Calculated properties

isolated TiO2(112) slab of 6 cation layers cleaved from bulk anatase (I41/amd), Cl substituted for O at 2 Cl per O, 1 O replaced per 29 Å² on each face
functional: one-shot HSE06 on r2SCAN+rVV10 orbitals and geometries
remark: not checked against measurements; one-shot gaps come out too wide in this compound; the k-mesh can miss a band edge
mean electron affinity χ of the two faces, referenced to the bulk conduction band minimum: 5.45 eV

a free-standing (01-11) film of 6 cation layers cut from hexagonal (P-3m1) La2O3, indexed on a 3.9 × 3.9 × 6.1 Å cell, 2×1 cell, with 1 NH3 taken up on each face per 55 Å² cell
functional: one-shot HSE06 on r2SCAN+rVV10 orbitals and geometries
remark: not checked against measurements; sensitive to the arrangement of H; the k-mesh can miss a band edge
mean electron affinity χ of the two faces, referenced to the bulk conduction band minimum: 0.39 eV

freestanding SnO2 thin film with (110) surfaces and 6 cation layers derived from the orthorhombic α-PbO2-type structure (Pbcn), indices defined for lattice constants 4.7, 5.7, 5.2 Å, nothing adsorbed
functional: one-shot HSE06 on r2SCAN+rVV10 orbitals and geometries
remark: not checked against measurements; a one-shot gap may be too wide; the k-mesh can miss a band edge
electron affinity averaged over both surfaces: 5.55 eV
calculated energy band gap (counting any surface states): 2.76 eV

free-standing (111) slab of monoclinic (P21/c) ZrO2 with 2 cation layers, double-sided H2O adsorption, 4 per side per 49 Å² cell
functional: r2SCAN+rVV10
remark: not checked against measurements; sensitive to the arrangement of H; the k-mesh can miss a band edge
mean electron affinity χ of the two faces, referenced to the bulk conduction band minimum: 2.30 eV

polar o-phase (Pca21) HfO2 (001) film with 6 layers of metal ions and vacuum on both sides, [001] polar axis, 1×2 in-plane cell, 1 OH⁻ per 52 Å² cell bound to the positive side, each balanced by one H⁺ bound to the negative side
functional: one-shot HSE06 on r2SCAN+rVV10 orbitals and geometries
remark: not checked against measurements; sensitive to the arrangement of H; the k-mesh can miss a band edge
electron affinity from the bulk CBM at the positive polar surface: 2.65 eV
electron affinity χ of the negatively poled surface, referenced to the bulk conduction band minimum: 1.90 eV

polar o-phase (Pca21) Hf0.5Zr0.5O2 (111) film with 5 layers of metal ions and vacuum on both sides, polar axis along c, alternating Hf and Zr planes, 1 NH2⁻ adsorbed on the positive surface and 1 H⁺ on the negative surface per 45 Å² cell
functional: one-shot HSE06 on r2SCAN+rVV10 orbitals and geometries
remark: not checked against measurements; sensitive to the arrangement of H; the k-mesh can miss a band edge
electron affinity from the bulk CBM at the positive polar surface: 1.60 eV
electron affinity χ of the negatively poled surface, referenced to the bulk conduction band minimum: 1.39 eV

freestanding 6-cation-layer (001) slab cleaved from bulk C2/m β-Ga2O3, indexed on a 12.2 × 3.0 × 5.8 Å cell, 2×1 cell, with 1 × (3 O replaced by 2 N) on each face per 37 Å² cell
functional: r2SCAN+rVV10
remark: not checked against measurements; the k-mesh can miss a band edge
mean electron affinity χ of the two faces, referenced to the bulk conduction band minimum: 5.38 eV

unsupported ultrathin film of alpha-phase Al2O3 (corundum, R-3c) consisting of 6 cation layers parallel to (11-20), indexed in a 4.8 × 4.8 × 13.0 Å basis, double-sided NH3 adsorption, 2 per side per 36 Å² cell
functional: one-shot HSE06 on r2SCAN+rVV10 orbitals and geometries
remark: not checked against measurements; the lowest empty level may be a vacuum state; sensitive to the arrangement of H; the k-mesh can miss a band edge
electron affinity averaged over both surfaces: 0.58 eV
calculated energy band gap (counting any surface states): 5.19 eV

freestanding (11-20)-oriented film of wurtzite ZnO (P63mc, 11 cation layers thick), without adsorbed species
functional: one-shot HSE06 on r2SCAN+rVV10 orbitals and geometries
remark: not checked against measurements; the k-mesh can miss a band edge
mean electron affinity χ of the two faces, referenced to the bulk conduction band minimum: 4.74 eV

unsupported 5-cation-layer slab model of the (110) surface of cubic fluorite CeO2 (Fm-3m), without adsorbed species
functional: one-shot HSE06 on r2SCAN+rVV10 orbitals and geometries
remark: not checked against measurements; one-shot gaps come out too wide in this compound; the k-mesh can miss a band edge
mean electron affinity χ of the two faces, referenced to the bulk conduction band minimum: 1.57 eV

a free-standing (100) film of 3 cation layers cut from body-centred tetragonal (P42/mnm) GaN, indexed on a 5.5 × 5.5 × 3.2 Å cell, bare
functional: HSE06 on r2SCAN+rVV10 geometries
remark: not checked against measurements; the k-mesh can miss a band edge
mean electron affinity χ of the two faces, referenced to the bulk conduction band minimum: 3.10 eV